DFT results

formula & space group & case & method & result \\
\hline
Ag$_{6}$In & C2/m & on the lattice of Ag6Al & r²SCAN & lowest zone-centre optic mode frequency (negative when imaginary) 77.25 1/cm \\
Zn$_{4}$Pt$_{2}$GaSi & P$\bar{6}$m2 & - & PBEsol & lowest zone-centre optic mode frequency (negative when imaginary) 46.62 1/cm; ab-plane electron-phonon resistivity at 300 K 9.305 μΩ-cm; c-axis electron-phonon resistivity at 300 K 71.59 μΩ-cm; electron-phonon interaction constant lambda 0.306; 300 K electron mean free path 14.69 nm \\